{"compound": "orthorhombic barium manganese oxide Ba2MnO4", "space_group": "Pnma, no. 62", "method": "r2SCAN meta-GGA", "crystallographic density D_x [g/cc]": 5.64, "formation energy with respect to competing phases [meV atom⁻¹]": 78, "energy of cohesion [eV atom⁻¹]": 5.27}